First-principles data

compound  method  remark  activation energy from the adsorbed reactant [eV]
the reaction SiOH* → OH* + Si* on Ru(10-15)  optB88-vdW//rev-vdW-DF2  the same calculation in rev-vdW-DF2 missed its lab check  0.96
BBB(ads) → B2(ads) + B(ads) on the Mo(321) surface  r2SCAN+rVV10//rev-vdW-DF2  the same calculation in rev-vdW-DF2 missed its lab check  1.24